Crystal; Symmetry; System; Functional; Remark; Result
Mg2SnBeSe4; C2/m; -; r2SCAN meta-GGA; -; "mass density 4.880 g cm⁻³; average nearest-neighbor distance ⟨dNN⟩ 2.682 angstrom; lattice constant a 12.91 angstrom; cell parameter along the b axis 3.858 angstrom; lattice constant c 6.839 angstrom; lattice angle β of the conventional cell 100.5 °"
As4GeS8; F-43m; under 1.5 GPa pressure; rSCAN; -; median optical excitation energy 3.852 eV
Cs2LiSbCl6; Fm-3m; -; HSE06 hybrid DFT; -; "Poisson's ratio (Hill) 0.287; longitudinal wave velocity of the polycrystalline aggregate 3.090 km s⁻¹; polycrystalline transverse sound velocity 1.689 km s⁻¹; Debye temperature derived from elastic moduli 181.4 K"
MoPtCo; Cmmm; -; SevenNet-l3i5 (machine-learned potential); without LO-TO splitting; highest Γ-point phonon frequency 217 1/cm
NbCu3; Pm-3m; -; r2SCAN meta-GGA; doubtful; bulk modulus 151 GPa
MnRu2Al3; P4/mmm; -; DFT (PBEsol); -; min. optical phonon freq. at Γ (imag. as negative) 121.9 1/cm
GaAl7P2As6; Pm; biaxial ε∥ = -2%, (100) plane; DFT (PBEsol); -; mean atomic volume 21.7 Å³/atom
BiSeI; P21/m; biaxial ε∥ = -1%, (100) plane; rev-vdW-DF2; doubtful; hole effective mass (harmonic mean over directions) 0.873 m₀